Simulation summary

CrMoPt₂Pd₂ (#25) by r2SCAN meta-GGA -> density of states within about 0.4 eV of the Fermi energy 0.792 states/eV per atom
La₂Pt₃SnSi₄ (#21), Si-site Ga (site 2 of 3), 1/12 substitution by r2SCAN meta-GGA -> a 6.128 Å, b lattice parameter 6.150 Å, unit-cell parameter c 10.22 Å, ⟨d⟩ from the doped site to its 4 NNs 2.534 Å, volume change per atom 0.526 %
SrAg₆As₂ (#123), Ag-site Cu (site 1 of 3), 1/24 substitution by PET-OMAD-S (machine-learned potential) -> substitution energy 0.40 eV
LaYBiTe (112̄0) (#160), slab thickness = 9.0 Å by DFT (PBEsol) -> workfunction 3.37 eV
TaRu₃Si₂ (#123) by DFT (PBEsol) -> density of states within about 0.4 eV of the Fermi energy 0.506 states/eV per atom
PuCoAl (P-62m), In substituting for Al, 11.1% In by DFT (PBEsol) (remark: doubtful) -> a 6.633 Å, unit-cell parameter c 3.949 Å, ⟨d⟩ from the doped site to its 12 NNs 2.921 Å, volume change per atom 1.660 %
Rh₅Ge₂Si (1 0 0) (#55), slab thickness = 5.4 Å by HSE06 hybrid DFT -> workfunction 4.56 eV
SrO₃ (1 0 0) (#41), slab thickness = 8.8 Å by HSE06 hybrid DFT -> theoretical E_g (direct) 4.432 eV
Ti₂ZnSn (1 0 0) (#139), slab thickness = 6.0 Å by HSE06 hybrid DFT (remark: doubtful: it includes the strain energy of another functional's geometry) -> surface energy 1.55 J m-2
YScO₃ (#148), neutral interstitial F, 40-atom supercell, referenced to the pure elements by rMS-RPBEl (remark: doubtful: it includes the strain energy of another functional's geometry) -> E_f -0.31 eV
Na₃Tl₂Br₅ (#12) by DFT (PBEsol) -> theoretical electronic band gap 3.28 eV
SrV2O5 (P21/m), neutral V vacancy, 32-atom cell by vdW-DF-cx (remark: doubtful: the moment doesn't fit the electron count, so bands are partly filled on this k-mesh) -> total spin magnetic moment of the cell 1.902 μB, largest on-site spin moment 0.828 μB
Sr₂NiCu₃Si₂ (#156) by r²SCAN+rVV10 -> theoretical electronic band gap 0.00 eV
SnGeSe4 (Pc), neutral Se vacancy (site 3 of 4), 36-atom cell, from the pure elements by DFT (PBEsol) (remark: doubtful: it relaxed to a cell whose proportions differ from the given one's by over 8%) -> E_f 1.00 eV
InGa4As4Sb (Imm2), (010) surface, 8.3 Å film by HSE12 -> ionization energy 5.18 eV
Ca₂AgAu₃Ge₂S₈ (#3) by BLYP (remark: doubtful: it includes the strain energy of another functional's geometry) -> ΔE_mix vs. I222 CaAg₂GeS₄ and I222 CaAu₂GeS₄ 3.280 meV/atom
W₇Mo (#229), neutral W on the Mo site, Mo-rich environment, 32 atoms per supercell by SevenNet-l3i5 (machine-learned potential) -> E_f 0.16 eV
KLiCu₂Br₄ (#23) by PET-MAD-S 1.6 (machine-learned potential) -> average volume per atom 27.8 Å³/atom
Sc₂AgGa₂ (0 1 0) (#12), slab thickness = 6.3 Å by DFT-LDA -> workfunction 4.25 eV
BaS₆ (#15) by r2SCAN meta-GGA -> average bond length from Ba to its 8 closest atoms 3.304 Å
SrCd6Zn3Ag (P-6m2) by DFT (PBEsol) -> bulk modulus 62 GPa
chalcostibite CuSbS2 (Pnma), Si substituting for S (3-fold site), 1 in 16 by HSE06 hybrid DFT (remark: doubtful) -> substitution energy 2.86 eV
Sr₄O₃F₂ (#12) by HSE06 hybrid DFT -> theoretical electronic band gap 4.78 eV
Ti₅Ru₆Zn (#71) by DFT (PBEsol) -> density of states within about 0.4 eV of the Fermi energy 0.523 states/eV per atom